Computed values

Calculations on a complex of a substitutional B impurity at the Ga site and a substitutional Ca impurity at the Ga site (B(Ga)–Ca(Ga)) in GaN (charge 0, Cs symmetry, local vibrational mode: the 3rd highest of 9, mostly of atoms other than the defect's B) with r²SCAN yield a harmonic vibrational frequency shift on substituting ¹⁰B for the defect's ¹¹B of 2.5 cm⁻¹.